When the reaction O-H* + Hf(NMe2)4 → O-Hf(NMe2)3* + HNMe2 (Hf(NMe2)4 = tetrakis(dimethylamido)hafnium) at a full inhibitor layer of trimethoxy(phenyl)silane (bound by SiPh(OMe)3 + H* → SiC8H11O2* + CH4O; 2.5 per nm²), less one molecule per cell, on a-HfO2 (6.7 OH/nm²) (1.19 nm² cell, gas at 10 Pa) is calculated with transition-state theory on rev-vdW-DF2//r2SCAN+rVV10 (remark: not checked against measurements; a higher saddle may lie on the way; a surface atom is drawn up, over an unknown barrier; an unconfirmed saddle; one patch of a glass that a learned potential made; the reference layer relaxed to a lower form; with estimated vibrations), the Arrhenius activation energy of the surface reaction starting from the adsorbed state at 250 °C is 0.93 eV, the log10 k_fwd (k_fwd in s⁻¹, adsorbed reactant) at 250 °C is 1.4, the log10 of the backward rate constant (s⁻¹) at 250 °C is 9.1 and the log10 of the reactive uptake coefficient at 250 °C is -10.9.